Computed values

## Cu2B2Te3Se [No. 5]
r²SCAN results
formation enthalpy: 0.04 eV atom⁻¹

## Cu3Li2 [No. 2]
r²SCAN+rVV10 results
formation enthalpy: 0.00 eV atom⁻¹

## VNiLiO4 [No. 91]
r²SCAN+U results
formation enthalpy: -2.13 eV atom⁻¹

## Rh2YSi [No. 225]
r²SCAN results
formation enthalpy: -0.73 eV atom⁻¹

## CsRbSe5 [P212121]
r²SCAN+rVV10 results
formation enthalpy: -0.73 eV atom⁻¹

## In2GeTe [No. 122]
r²SCAN+rVV10 results
formation enthalpy: -0.21 eV atom⁻¹

## rock-salt MgS
r²SCAN results
formation enthalpy: -1.68 eV atom⁻¹
experiment: formation enthalpy -347 kJ/mol (298 K)

## Sn2Cu2Ba [No. 12]
r²SCAN+rVV10 results
formation enthalpy: -0.40 eV atom⁻¹

## Ga4SnSb2Se [I-42m]
r²SCAN results
formation enthalpy: -0.25 eV atom⁻¹

## HoLiSe2 [No. 166]
r²SCAN results
formation enthalpy: -1.96 eV atom⁻¹

## HgZnTe2 [P-4m2]
r²SCAN+rVV10 results
formation enthalpy: -0.34 eV atom⁻¹

## Si2TeS [No. 26]
r²SCAN results
formation enthalpy: 0.07 eV atom⁻¹

## NbCu3Te3S [No. 160]
r²SCAN results
formation enthalpy: -0.45 eV atom⁻¹

## GaV2TiC2 [No. 194]
r²SCAN results
formation enthalpy: -0.73 eV atom⁻¹

## GaGeO2 [No. 166]
r²SCAN results
formation enthalpy: -1.46 eV atom⁻¹

## In4TiMg2 [No. 65]
GGA-PBEsol results
formation enthalpy: -0.10 eV atom⁻¹

## YF3 [No. 165]
r²SCAN0 results
formation enthalpy: -4.58 eV atom⁻¹
experiment: YF3 (Pnma): formation enthalpy -1718.8 kJ/mol (298 K)

## CdSr2O2I2 [No. 12]
HSEsol results
formation enthalpy: -2.02 eV atom⁻¹

## 3R-CaGe2 [R-3m]
r²SCAN results
formation enthalpy: -0.56 eV atom⁻¹

## Ba5OS4 [No. 79]
rev-vdW-DF2 results
formation enthalpy: -2.28 eV atom⁻¹

## Sc2OSe2 [No. 62]
r²SCAN results
formation enthalpy: -2.54 eV atom⁻¹

## Cr23C6 [No. 225]
r²SCAN results
formation enthalpy: 0.09 eV atom⁻¹
experiment: formation enthalpy -327 kJ/mol (298 K)

## Mo3Al2C [P4132]
r²SCAN results
formation enthalpy: -0.20 eV atom⁻¹

## CuGd3O6 [No. 65]
r²SCAN+U results
formation enthalpy: -2.98 eV atom⁻¹